First-principles data

amorphous SiO2 with an OH coverage of 4.1 nm⁻², etch step (*O)3Si(OH) + HF(g) + HF(g) → (*O)2SiF(OH) + *OH + HF(g) (HF breaking the Si-O back bond, with a second HF as the proton's relay), at a site where one Si atom starts bonded to O at 1.59, O at 1.61, O at 1.64, O at 1.65 Å, 1.45 nm² cell by RPBE//r2SCAN+rVV10 (remark: r2SCAN+rVV10 missed its lab check on barriers; a higher saddle may lie on the way; one patch of a glass that a learned potential made; one site of one small amorphous model; the saddle covers only part of the step; the surface is metastable, as it has a lower form) → ΔE‡ relative to the adsorbed state 1.44 eV